crystal & symmetry & theory & atomic volume [A^3/atom] \\
\hline
Al$_{4}$GePt & P4/mmm & BEEF-vdW & 18.3 \\
CoSiTi & Pnma & r2SCAN meta-GGA & 12.8 \\